Rb3Ti4F16 (P-4m2) by r²SCAN -> calculated density 3.27 g cm⁻³, ΔE vs. competing phases 5 meV/atom, E_coh 5.07 eV atom⁻¹, DOS(EF) 0.15 per eV per atom
U3N5 (C2/m) by r²SCAN -> calculated density 11.48 g cm⁻³, ΔE vs. competing phases 30 meV/atom, E_coh 6.68 eV atom⁻¹, DOS(EF) 0.29 per eV per atom
MnRuO3(SO4) (C2221) by r²SCAN+U+rVV10 -> calculated density 4.03 g cm⁻³, ΔE vs. competing phases 154 meV/atom
InThMo2N5 (P3) by r²SCAN -> calculated density 8.26 g cm⁻³, ΔE vs. competing phases 142 meV/atom, E_coh 5.56 eV atom⁻¹, DOS(EF) 0.06 per eV per atom
BaGa3SbO5 (P-1) by r²SCAN -> calculated density 5.72 g cm⁻³, ΔE vs. competing phases 105 meV/atom, E_coh 4.71 eV atom⁻¹, DOS(EF) 0.06 per eV per atom
Y2Ti2O7 (C2/m) by r²SCAN -> calculated density 3.95 g cm⁻³, ΔE vs. competing phases 43 meV/atom, E_coh 7.02 eV atom⁻¹ [lab value: Y2Ti2O7 (pyrochlore, Fd-3m): density = 5.03 g/cm³ (directly measured density)]
FeCrTi2Si2O10 (C2) by r²SCAN+U -> calculated density 3.85 g cm⁻³, ΔE vs. competing phases 44 meV/atom
FeSi (C2/m) by r²SCAN -> calculated density 5.69 g cm⁻³, ΔE vs. competing phases 116 meV/atom, E_coh 4.83 eV atom⁻¹, DOS(EF) 0.34 per eV per atom [lab value: FeSi (fersilicite, P213): density = 6.18 g/cm³ (calculated from unit cell, X-ray density)]